DFT (r2SCAN) gives CaCo2Ga (P63/mmc) a states at the Fermi level per eV per atom of its element (Ca 3d) of 0.11, a states at the Fermi level per eV per atom of its element (Co 3d) of 0.40, a states at the Fermi level per eV per atom of its element (Ga 4s) of 0.025 and a states at the Fermi level per eV per atom of its element (Ga 4p) of 0.36.

DFT (r2SCAN) gives ordered Sc2Ga0.5Al0.5N (P-6m2) a states at the Fermi level per eV per atom of its element (Sc 3d) of 0.82, a states at the Fermi level per eV per atom of its element (Ga 4s) of 0.032, a states at the Fermi level per eV per atom of its element (Ga 4p) of 0.33, a states at the Fermi level per eV per atom of its element (Al 3p) of 0.32 and a states at the Fermi level per eV per atom of its element (N 2p) of 0.025.